Calculated properties

At the r2SCAN+rVV10 level, the band of the Mo-H stretch of MoH bonded to three Cl and O (one mode per cell) at the reacting site after the step O-MoCl4* + SiH4 → O-MoHCl3* + SiH3Cl (earlier: MoCl5 binds at O-H and loses Cl as HCl) on α-cristobalite SiO2(101) surface with 4.9 single silanol groups per nm² (1.6 nm² supercell) (remark: noisy force constants; the product may have lower forms) shows a bond-parallel Cartesian force constant k∥ between the two bonded atoms of 15.3 eV/Å².